Simulation summary

* rhombohedral Cd2Hg2ZnTe5 in R3m, No. 160: MACE-MPA-0 (machine-learned potential) B0 36 GPa